According to r2SCAN+SOC, Li_Ga (site 3 of 3) in Y₄ZnGa₃ in Pmm2 (sublattice concentration 1/12) has a density of states within about 0.4 eV of the Fermi level of 0.880 states/eV per atom.
At the hybrid DFT (HSE06) level, neutral V_B in ScIrCoB₂ in I-4m2 (25 atoms/cell) shows a density of states within about 0.4 eV of the Fermi level of 0.365 states/eV per atom.
At the hybrid DFT (HSE06) level, a neutral Al-on-Ti antisite in TiMo5Al2 in P-4m2 (32-atom cell) shows a density of states within about 0.4 eV of the Fermi level of 0.418 states/eV per atom.
At the r2SCAN+rVV10 level, neutral W_Se (next to 2 Ta and 1 W) in TaWSe₄ in Pmma (24 atoms/cell) shows a density of states within about 0.4 eV of the Fermi level of 0.292 states/eV per atom.
According to DFT (LDA), Ta_Hf (next to 5 Hf, 4 Rh and 4 Zr) in Hf₃ZrRh₂ in P4mm (sublattice concentration 1/12) has a density of states within about 0.4 eV of the Fermi level of 0.760 states/eV per atom.
At the HISS level, neutral V_Ge in Yb₂SnGe₂ in P4/mbm (30 atoms/cell) (remark: doubtful) shows a density of states within about 0.4 eV of the Fermi level of 0.317 states/eV per atom.
At the DFT-PBEsol level, Heusler MnFe₂Si shows a density of states within about 0.4 eV of the Fermi level of 0.818 states/eV per atom, a spin polarisation near the Fermi level of 84.47 % and a largest spin moment on one atom of 2.414 μB.
According to r2SCAN+rVV10, neutral V_Rh (site 1 of 2) in Ti₂MnFeRh₂Al₂ in P-4m2 (32 atoms/cell) (remark: doubtful) has a density of states within about 0.4 eV of the Fermi level of 0.520 states/eV per atom, a spin polarisation near the Fermi level of -42.27 %, a net spin moment of the cell of 7.367 μB and a largest spin moment on one atom of 2.470 μB.
At the mBEEF level, Sn_In in Ni₃In in P6₃/mmc (sublattice concentration 1/6) shows a density of states within about 0.4 eV of the Fermi level of 0.686 states/eV per atom, a spin polarisation near the Fermi level of -40.84 %, a net spin moment of the cell of 6.766 μB and a largest spin moment on one atom of 0.433 μB.
At the optPBE-vdW level, Ag₂Ga₃Al₆ in R-3m shows a density of states within about 0.4 eV of the Fermi level of 0.351 states/eV per atom.
According to hybrid DFT (HSE06), Zn_Pd (site 2 of 5) in MnPd₁₄Ga in P4/mmm (sublattice concentration 1/28) has a density of states within about 0.4 eV of the Fermi level of 0.491 states/eV per atom, a spin polarisation near the Fermi level of -35.67 % and a largest spin moment on one atom of 4.430 μB.
At the N12 level, Hf₆Ta₄Ga₅Ge in C2 (pair arrangement: intermediate) shows a density of states within about 0.4 eV of the Fermi level of 0.479 states/eV per atom.
At the HISS level, neutral V_Ge (site 9 of 14) in SnGe₇ in Pm (32 atoms/cell) (remark: doubtful: a label or description may not fit the structure that was computed) shows a density of states within about 0.4 eV of the Fermi level of 0.129 states/eV per atom.
According to DFT (r2SCAN), Mn_Co (9-fold site) in ZrCoZn in P31m (sublattice concentration 1/9) has a density of states within about 0.4 eV of the Fermi level of 0.860 states/eV per atom.
At the HISS level, neutral V_Rh (site 1 of 2) in BaRh₃Ge₂ in Imma (36 atoms/cell) shows a density of states within about 0.4 eV of the Fermi level of 0.275 states/eV per atom.
According to HSEsol, NiPdSi in P-62m has a density of states within about 0.4 eV of the Fermi level of 0.179 states/eV per atom.
At the rev-vdW-DF2 level, Y_Hf in 1T-HfTe₂ in P-3m1 (sublattice concentration 1/9) (remark: doubtful) shows a density of states within about 0.4 eV of the Fermi level of 0.248 states/eV per atom.
According to hybrid DFT (HSE06), Mo_Co in Co₂AlSi₂ in P-3m1 (dopant: Mo, 16.7%) has a density of states within about 0.4 eV of the Fermi level of 0.324 states/eV per atom.
According to DFT (r2SCAN), Ir2Rh2Zn2AlIn in P-42m (remark: doubtful) has a density of states within about 0.4 eV of the Fermi level of 0.301 states/eV per atom.
At the DFT-PBEsol level, Mg₂Pt₆B in Fm-3m shows a density of states within about 0.4 eV of the Fermi level of 0.480 states/eV per atom.
According to r2SCAN+rVV10, Rh_Ir in Sr₂IrNi in R3m (sublattice concentration 1/7) has a density of states within about 0.4 eV of the Fermi level of 1.141 states/eV per atom.
At the DFT (r2SCAN) level, Bi_Mo in Y₂Mo₂O₇ in Fd-3m (sublattice concentration 1/8) shows a density of states within about 0.4 eV of the Fermi level of 0.189 states/eV per atom, a spin polarisation near the Fermi level of 99.78 %, a net spin moment of the cell of 13 μB and a largest spin moment on one atom of 1.582 μB.
At the DFT-PBEsol level, Cu_Ni (site 3 of 4) in RuNi in P3m1 (dopant: Cu, 6.25%) shows a density of states within about 0.4 eV of the Fermi level of 1.311 states/eV per atom.
At the hybrid DFT (HSE06) level, CaCu₄As₂ in R-3m shows a density of states within about 0.4 eV of the Fermi level of 0.100 states/eV per atom.
According to optPBE-vdW, TiPt2SSe5 in P3m1 has a density of states within about 0.4 eV of the Fermi level of 0.244 states/eV per atom.
According to DFT (r2SCAN), Ti₃Nb₂VN₆ in Pmm2 has a density of states within about 0.4 eV of the Fermi level of 0.488 states/eV per atom.
According to v2-sregTM, neutral V_O in Sc₃GaO in Pm-3m (40 atoms/cell) has a density of states within about 0.4 eV of the Fermi level of 0.704 states/eV per atom.
At the DFT-PBEsol level, a neutral Zr vacancy in ZrPt5As in P4/mmm (28-atom cell) shows a density of states within about 0.4 eV of the Fermi level of 0.278 states/eV per atom.
According to DFT-PBEsol, Y₂CoMnO₆ in P2₁/c has a density of states within about 0.4 eV of the Fermi level of 0.428 states/eV per atom, a spin polarisation near the Fermi level of -65.23 % and a largest spin moment on one atom of 2.592 μB.
According to DFT (r2SCAN), Fe2Co5 in C2/m has a density of states within about 0.4 eV of the Fermi level of 0.751 states/eV per atom, a spin polarisation near the Fermi level of -65.40 % and a largest spin moment on one atom of 2.831 μB.
At the r2SCAN+rVV10+SOC level, Cu_Au in TiAu₂Al in Fm-3m (sublattice concentration 1/16) shows a density of states within about 0.4 eV of the Fermi level of 0.516 states/eV per atom.
At the HSE06+D3(BJ) level, a neutral S vacancy (site 8 of 9) in Hf4ZrS9Te in P3m1 (45-atom cell) shows a density of states within about 0.4 eV of the Fermi level of 0.242 states/eV per atom.